Q: What does DFT (r2SCAN) give for the (111) surface of L12 ytterbium trialuminide (9.7 Å film)?
A: The E_vac − E_F is 3.66 eV.

Task: estimate the HSE12 result for the (0001) surface of hexagonal CdO (cadmium oxide) (space group P6₃/mmc, No. 194) (11.8 Å film).
Answer: theoretical minimum vertical band gap 2.005 eV
As measured, CdO (Fm-3m) has a smallest direct gap of 2.26 eV (polycrystal, optical, degenerate n-type, annealed at 900 C, Burstein-shifted, photocurrent spectroscopy).

Q: What does DFT-PBEsol give for tetragonal YPd₂Sn₂ (space group P4/nmm, No. 129)?
A: The K_0 is 106 GPa.

Task: estimate the DFT (r2SCAN) result for S substituting for As (site 2 of 3) in In8As3Sb5 (space group Cm) (1 in 9) (remark: doubtful).
Answer: substitution energy -0.16 eV

Task: estimate the DFT (r2SCAN) result for a Ni_Hg center in zincblende mercury selenide (space group F4̄3m, No. 216) (1 in 16).
Answer: lattice parameter along the a axis 6.132 Å, average of the 4 shortest interatomic distances from the doping site 2.370 Å and relative change in volume per atom -2.471 %

Task: estimate the r2SCAN-L result for InGe (space group P4/mmm) (remark: doubtful: the k-mesh, or the interpolation on it, may be too coarse).
Answer: enthalpy of mixing ΔH_mix with respect to pure I4/mmm indium and I4/mmm germanium 16.94 meV per atom

Q: What does DFT (r2SCAN) give for the (010) surface of ScNb2B4 (space group Immm) (5.0 Å film)?
A: The density of states N(E) averaged over approximately E_F ± 0.2 eV is 0.736 states/eV per atom.

Q: What does hybrid DFT (HSE06) give for a neutral Va_Si center (next to 4 Si, 1 Ti and 3 V) in monoclinic TiVSi₄ (space group C2/m, No. 12) (36-atom cell, from the pure elements) (remark: doubtful: it includes the strain energy of another functional's geometry)?
A: The E_f is 0.06 eV.

Task: estimate the hybrid DFT (HSE06) result for the (11-20) surface of IrRhCoNi (space group R3m) (3.9 Å film).
Answer: theoretical energy band gap 0.00 eV

Task: estimate the HISS result for Y7Ni2TeSe (space group Imm2).
Answer: volume per atom 25.8 Å^3/atom

Task: estimate the DFT (r2SCAN) result for a neutral Va_Se center (site 1 of 2) in a sheet of HBiSe₂O₆ (30-atom cell, from the pure elements).
Answer: E_f 3.47 eV

Task: estimate the hybrid DFT (HSE06) result for a Hf_Ti center (site 1 of 2) in rhombohedral SrTi₄O₈ (space group R3̄m, No. 166) (1 in 8).
Answer: density of states N(E) averaged over approximately E_F ± 0.4 eV 0.308 states/eV per atom

Q: What does hybrid DFT (HSE06) give for Ir2Cu3Al5 (space group C2/m)?
A: The density of states N(E) averaged over approximately E_F ± 0.4 eV is 0.265 states/eV per atom.

Q: What does DFT (r2SCAN) give for an Ir_Cd center in wurtzite cadmium sulfide (space group P6₃mc, No. 186) (1 in 18)?
A: The lattice parameter along the a axis is 4.146 Å, the unit-cell parameter c is 6.748 Å, the average of the 4 shortest interatomic distances from the doping site is 2.381 Å and the relative change in volume per atom is -1.152 %.

Q: What does r2SCAN+SOC give for a neutral Pd_Au center in tetragonal Pd₂AuZn₃ (space group P4/mmm, No. 123) (24-atom cell)?
A: The density of states N(E) averaged over approximately E_F ± 0.4 eV is 0.292 states/eV per atom.

Task: estimate the DFT (r2SCAN) result for a thin (100)-oriented layer of RuCuAl₄ (about 12 Å thick) (remark: doubtful).
Answer: density of states N(E) averaged over approximately E_F ± 0.2 eV 0.371 states/eV per atom

Q: What does PBEsol+D3 give for a nanosheet of BiSbTe₂Se?
A: The electron effective mass is 0.10 mₑ.

Task: estimate the DFT-PBEsol result for double perovskite Ca₂CoTeO₆.
Answer: volume per atom 11.6 Å^3/atom

Q: What does PET-OMat-S (machine-learned potential) give for monoclinic Zn₃Cd₃S₂SeTe₃ (space group Cm, No. 8)?
A: The volume per atom is 28.3 Å^3/atom.

Q: What does DFT-PBEsol give for tetragonal Cr₈Co (space group I4/mmm, No. 139)?
A: The density of states N(E) averaged over approximately E_F ± 0.4 eV is 1.046 states/eV per atom, the spin polarization near the Fermi level is 7.44 % and the highest spin magnetic moment among all atomic sites is 1.237 μB.

Task: estimate the DFT (r2SCAN) result for orthorhombic ZrTi₂Ir (space group Ama2, No. 40).
Answer: crystal density 9.253 g/cc, mean nearest-neighbour (NN) distance of titanium for a coordination number of 14 2.985 Å and mean nearest-neighbour (NN) distance of zirconium for a coordination number of 14 2.998 Å

Task: estimate the DFT-PBEsol result for a neutral Va_Ge center in triclinic ordered Y₃GeSe₁.₅S₀.₅ (space group P1̄, No. 2) (36-atom cell, from the pure elements).
Answer: E_f 2.47 eV

Q: What does optB88-vdW give for tetragonal Pb₂CdS₂Se (space group I4/mmm, No. 139)?
A: The density of states N(E) averaged over approximately E_F ± 0.4 eV is 0.138 states/eV per atom.

Task: estimate the DFT-PBEsol result for orthorhombic TiCo₆Al₅ (space group Cmmm, No. 65).
Answer: lowest optical-branch frequency at the BZ center (negative for an imaginary mode) 166.4 cm⁻¹

Task: estimate the r2SCAN+SOC result for tetragonal AuAg₂SiSe₄ (space group I4̄2m, No. 121).
Answer: density of states N(E) averaged over approximately E_F ± 0.4 eV 0.468 states/eV per atom

Task: estimate the DFT (r2SCAN) result for a neutral Va_Y center in rhombohedral Y₆UO₁₂ (space group R3̄, No. 148) (38-atom cell, from the pure elements).
Answer: E_f 14.36 eV

Task: estimate the r2SCAN+D3(BJ) result for a neutral Va_S center (site 2 of 7) in monoclinic NbMo₃S₇Se (space group Cm, No. 8) (24-atom cell).
Answer: mean radial displacement of the defect's first coordination shell (positive outward) -0.019 Å and largest displacement of a host atom 0.056 Å

Q: What does DFT-PBEsol give for the (112̄0) surface of trigonal CoNiCu₂ (space group P3m1, No. 156) (3.7 Å film)?
A: The surface energy γ is 2.34 J/m2.

Task: estimate the DFT-PBEsol result for the (010) surface of monoclinic CrIrNi (space group P2₁/m, No. 11) (10.4 Å film).
Answer: surface energy γ 2.76 J/m2

Q: What does r2SCAN+rVV10 give for the (001) surface of CoRuP2 (space group P21/m) (17.3 Å film)?
A: The E_vac − E_F is 5.32 eV.

Task: estimate the hybrid DFT (HSE06) result for orthorhombic SrLaAgSeTe₂ (space group Cmcm, No. 63).
Answer: theoretical maximum gap around the Fermi energy 1.646 eV and theoretical electronic gap between occupied and empty levels 1.646 eV

Q: What does HSE06+D3(BJ) give for an Y_Hf center (site 1 of 2) in triclinic ordered Hf₀.₅Ti₀.₅S₁.₅Se₀.₅ (space group P1̄, No. 2) (1 in 4)?
A: The theoretical maximum gap around the Fermi energy is 0.471 eV and the theoretical electronic gap between occupied and empty levels is 0.000 eV.